compound	symmetry	case	functional	calculated bandgap energy [eV]
(0001) rhombohedral Sc₂Te₃ surface	R3̄c, no. 167	9.9 Å film	HSE06	1.26
Co6Ni5	P-1	-	GGA-PBEsol	0.00
(110) tetragonal RuCo₂Ni₂Al₅ surface	P4mm, no. 99	6.2 Å film	GGA-PBEsol	0.00
(100) monoclinic Cd₂ZnTe₃ surface	C2, no. 5	6.7 Å film	HISS+SOC	2.51
(100) tetragonal ordered Ga₀.₂Al₀.₈As₀.₄Sb₀.₆ surface	I4̄m2, no. 119	6.3 Å film	HSE06	0.48
(100) monoclinic Hf₂TiC₂ surface	C2/m, no. 12	9.5 Å film	HSE06	0.00
(110) monoclinic Tl₂TiCl₂Br₄ surface	C2/m, no. 12	11.5 Å film	GGA-PBEsol	1.51
orthorhombic ordered SnZnTe₀.₇₅Se₁.₂₅	Cmm2, no. 35	-	LDA	0.00
inverse Heusler Fe₂CoSi	-	-	r²SCAN	0.00
tetragonal YScCu₂O₂Te₂	P4mm, no. 99	-	RS-DDH	1.09
Ba2AuO2F	R-3m	-	GW (G₀W₀@r²SCAN)	3.75
LaScNi₂Si₂	-	(112̄0) slab, about 8 Å thick (on the ordered crystal's own axes), with Ce for the outermost La	GGA-PBEsol	0.00